DFT results

ωB97M-V/SMD//B3LYP-D4 gives the aqueous cleavage of the Ge-N bond of Ge(OH)3-NHGeH3 (a cluster model of germanium oxynitride) by H2O2 (keeping its O-O bond) (3 further explicit waters, etchant at 1 mol/L, associative path) (remark: this method missed its lab check) a Gibbs energy of activation at 25 °C taken as the largest increase from the reactants or any preceding minimum of 53.3 kJ/mol and a lg(k/s⁻¹) per bond from Eyring theory at 25 °C and c(etchant) = 1 mol/L of 3.5.

r2SCAN predicts that the H_i-Sc_Al associate in aluminum nitride (AlN) (overall spin moment 1 μB when the defect charge is 0, 0 μB when it is -1) (remark: one charge is never the lowest (negative U)) has a mass-weighted displacement ΔQ between charge states 0 and -1 of 1.38 amu^½ Å and a maximum atomic displacement between charge states 0 and -1 of 0.22 Å.

LAK on r2SCAN geometries predicts that an O atom (bonded to 1 In, 1 Ga and 1 Zn at 1.84 to 2.15 Å) in amorphous 1:3:2 indium-gallium-zinc oxide (defect-free quenched configuration #6) (remark: such values missed their lab check; a learned potential made the glass) has a ¹⁷O quadrupole coupling constant (C_Q) of 3.69 MHz.

r2SCAN+rVV10 gives a vacuum-separated Hf0.5Zr0.5O2 (100) slab containing 8 cation planes and constructed from the tetragonal structure (space group P42/nmc) (planes indexed in a 3.6 × 3.6 × 5.2 Å lattice, alternating hafnium and zirconium planes, oxygen adatoms bound as peroxide at 3 per 37 Å² on each face) (remark: not checked against measurements; it may have no barrier to the lower form; only metastable) a surface stress component parallel to the 5.18 Å lattice vector (positive = tensile) of 1.11 N/m, a surface stress τ transverse to the 5.18 Å unit-cell edge (τ > 0 tensile) of 0.72 N/m and an unsigned shear surface stress along the cell's 5.18 Å side of 0.08 N/m.

r2SCAN+rVV10//rev-vdW-DF2 predicts that the reaction 5 HfSi(s) + Si2Cl6(g) → 7/2 HfSi2(s) + 3/2 HfCl4(g) (remark: this method missed its lab check, putting depositions too far uphill) has a ΔE_elec of reaction of -1.58 eV, a ΔG at 200 °C with each gas at 1 bar of -2.12 eV, a ΔG at 300 °C with each gas at 1 bar of -2.21 eV and a ΔG at 400 °C with each gas at 1 bar of -2.31 eV.

HSE06 gives a threefold As with two Ga and one As neighbour, carrying a dangling bond, near the interface of Al2O3 on As-terminated GaAs(001) (1.2 Å into the GaAs from interface 1, the upper As-terminated (001) face of GaAs against Al2O3, total charge 0, reaction: As-H → bare As + H in a nearby bond) (remark: one path at one site in one model; the bonds that change differ from those named; an end point may not be fully relaxed; the climb out of an intermediate well exceeds this barrier; more than one step, with one saddle converged; not checked against measurements) a barrier for the forward reaction of 1.13 eV.

HSE06 gives Ru substitution at Mo paired with a neighbouring H adatom, free-standing 2D 2H-MoS2 (remark: such sites, shapes and spins missed their lab check) a net magnetic moment from spin at q = -1 of 0.0 μ_B, a d_min(Ru–S) in charge state -1 of 2.26 Å, a Bader charge of the Ru atom in charge state -1 of 0.48 e, a d_min(H–S) in charge state -1 of 1.36 Å, a vertical distance of H above the outermost atomic plane, charge -1 of 1.09 Å and a Bader charge of the H atom in charge state -1 of -0.03 e.

PBEsol on rescaled r2SCAN geometries predicts that a suspended (111)-oriented film, 0.65 nm in thickness, of cubic ScAl2 in No. 227 (5-atomic-layer slab, Al-terminated on both sides, unrelaxed spacing of 1.64 Å to the subsurface Sc layer) (remark: this method missed its lab check on elements' work functions) has a Φ of 4.46 eV.

LAK on r2SCAN geometries predicts that a Ga atom (bonded to 5 O at 1.83 to 2.05 Å) in amorphous InGaO_x (In/Ga = 1/5) (defect-free quenched configuration #7) (remark: such values missed their lab check; a learned potential made the glass) has a ⁷¹Ga quadrupolar coupling constant C_Q of 20.6 MHz.

DD-RSH-CAM predicts that B_Sb in orthorhombic antimony trisulfide (4c site, 6-fold coordinated by sulfur, average site–S distance 2.84 Å) (remark: a further charge may be stable; a lower state may be missing) has a lowest value of q among the stable charge states of -2 e.

HSE06 gives the Zr_Ga-N_O associate in monoclinic gallium oxide (minimum-energy configuration at every charge state) (remark: the pair may not be bound; the supercell may bias an open shell's anisotropy; not checked against measurements) a min eig(Pij), elastic dipole tensor, q = +1, EF − E_VBM = 0 (positive for expansion) of 7.8 eV, an intermediate principal component of the defect elastic dipole in charge state +1, Fermi energy at the valence-band maximum, positive for a defect that expands the host of 12.4 eV and a largest elastic dipole eigenvalue at charge +1, Fermi energy at the valence-band maximum (positive if the lattice expands) of 14.7 eV.

rev-vdW-DF2 with HSE06 band edges predicts that Nb_Al in monoclinic Al3YN4 in No. 8 (ordered alloy, Wyckoff position 2a, coordinated by 4 N at an average distance of 1.95 Å, chemical potentials referenced to the elemental phases) (remark: not checked against measurements) has a ΔHf (EF = E_VBM + Eg/2) of 0.83 eV and a most stable charge state with the Fermi level at midgap of 2 e.